First-principles data

| crystal | symmetry | system | functional | net spin within the atom's Voronoi cell [electrons] |
|---|---|---|---|---|
| monoclinic HfO2 | P21/c | C on O's site next to Nb on Hf's site, charge -2, spin 1/2, on the O site with 4 Hf at a mean 2.20 Å, about C1 symmetry, nucleus: Hf with 7 O at 2.05 to 2.27 Å, 3.43 Å from the atom with the most spin | DD-PBE0 on HSE06 geometries | 0.004 |